Simulation summary

Task: estimate the mBEEF result for an atomically thin sheet of InSnSe3 (P-31m) (number of layers: 2).
Answer: ionization energy 6.0 eV

Task: estimate the TASK result for the (010) face of AgHgSI (P212121) (slab thickness = 7.6 Å).
Answer: ionization energy 6.0 eV

Q: What does optPBE-vdW give for the (11-20) face of ordered In0.25Al0.75P0.75Sb0.25 (R3m) (slab thickness = 8.1 Å)?
A: The ionization energy is 5.4 eV.

Q: What does PBEsol give for the (010) face of LaO2 (C2/m) (slab thickness = 10.2 Å)?
A: The ionization energy is 3.6 eV.

Task: estimate the TM result for the (100) face of Cs2HfCl4Br2 (C2/m) (slab thickness = 6.4 Å).
Answer: ionization energy 6.0 eV

Task: estimate the PBEsol+D3 result for the (11-20) face of rhombohedral diindium trioxide (slab thickness = 11.0 Å).
Answer: ionization energy 6.4 eV
In experiments on In2O3 (Ia-3), the ionisation energy is 8.15 eV.

Q: What does HSE06 give for the (010) face of Fr2Tl3I5 (C2/m) (slab thickness = 7.6 Å)?
A: The ionization energy is 5.2 eV.

Task: estimate the HSE06 result for the (010) face of ordered AgTe0.5SSe0.5 (Cmc21) (slab thickness = 8.4 Å).
Answer: ionization energy 6.0 eV

Task: estimate the AM05 result for the (010) face of NaLiZnSe2 (C2/m) (slab thickness = 6.1 Å).
Answer: ionization energy 4.4 eV

Task: estimate the vdW-DF-C09 result for the (100) face of Ca2HfO4 (Pbam) (slab thickness = 14.2 Å).
Answer: ionization energy 5.5 eV

Q: What does HSE06 give for the (001) surface of La2GaN3 (C2/c) (17.8 Å film)?
A: The ionization energy is 4.4 eV.

Q: What does PBEsol give for the (010) surface of Ba2HfOS3 (Immm) (5.0 Å film)?
A: The ionization energy is 4.7 eV.

Q: What does HSE12 give for the (110) face of Ag2HgGeS2Te2 (Fmm2) (slab thickness = 12.0 Å) (remark: doubtful: this k-mesh is coarse for a metal)?
A: The ionization energy is 6.1 eV.

Task: estimate the HISS result for the (11-20) face of ordered Rb0.5K2.5P (P3m1) (slab thickness = 11.3 Å).
Answer: ionization energy 2.4 eV

Task: estimate the PBEsol result for the (11-20) face of NaCuBrI (P3m1) (slab thickness = 4.3 Å).
Answer: ionization energy 4.8 eV

Q: What does SCAN+rVV10 give for the (100) face of YFeF6 (C2/m) (slab thickness = 13.1 Å)?
A: The ionization energy is 9.0 eV.

Q: What does PBEsol give for the (100) surface of Rb2AgVSe4 (Fddd) (5.9 Å film)?
A: The ionization energy is 3.9 eV.

Q: What does rev-vdW-DF2 give for the (100) face of Ca4BiTe2Br (I4/mmm) (slab thickness = 15.7 Å)?
A: The ionization energy is 4.3 eV.

Task: estimate the optB86b-vdW result for the (11-20) face of ordered CaCuP0.5As0.5 (P-6m2) (slab thickness = 8.1 Å).
Answer: ionization energy 3.9 eV

Task: estimate the LDA result for an atomically thin sheet of KSnFI2 (P21/m) (1 monolayer).
Answer: ionization energy 5.7 eV

Q: What does HISS give for the (100) face of Ba2ThS6 (P42/nmc) (slab thickness = 8.2 Å)?
A: The ionization energy is 5.1 eV.

Q: What does r2SCAN+rVV10 give for an atomically thin sheet of AlB2N3 (P63/mcm) (number of layers: 3)?
A: The ionization energy is 5.6 eV.

Q: What does HSE06@PBE give for the (110) face of aluminium tetraoxycarbide (Cmc21) (slab thickness = 9.6 Å)?
A: The ionization energy is 4.8 eV.

Q: What does HISS give for the (100) face of Tl2MnSiSe4 (I-42m) (slab thickness = 4.0 Å) (remark: not the ground state)?
A: The ionization energy is 6.0 eV.

Task: estimate the r2SCAN+D4 result for the (001) face of dilithium oxide (P42/mnm) (slab thickness = 13.8 Å).
Answer: ionization energy 5.1 eV

Q: What does PBEsol give for the (10-10) face of ScAl5N6 (P31m) (slab thickness = 9.6 Å)?
A: The ionization energy is 6.0 eV.

Task: estimate the HSE06 result for a (11-20)-oriented slab of HgGeS (~9 Å thick, outermost Ge replaced by Sn).
Answer: ionization energy 4.7 eV

Q: What does PBEsol+D3(BJ) give for the (11-20) face of ordered In0.8Ga0.2As (R3m) (slab thickness = 8.5 Å)?
A: The ionization energy is 4.9 eV.

Task: estimate the TM result for the (111) surface of Cs2PoI6 (Fm-3m) (13.5 Å film).
Answer: ionization energy 5.8 eV

Task: estimate the HSE06@PBE result for the (001) face of Ba2HfO4 (I4/mmm) (slab thickness = 6.7 Å).
Answer: ionization energy 4.8 eV

Task: estimate the r2SCAN result for a (10-11)-oriented slab of strontium monoxide (~15 Å thick, outermost O replaced by Se).
Answer: ionization energy 6.5 eV

Q: What does WC give for a (010)-oriented slab of sodium metagallate (roughly 7 angstroms thick)?
A: The ionization energy is 5.7 eV.